Task: estimate the HSE06 result for a triclinic C₁₆H₂₀Cl₂FeMnN₆O₂(010) slab in P1̄, triclinic (H termination above N, from the bulk band edges).
Answer: electron affinity 1.30 eV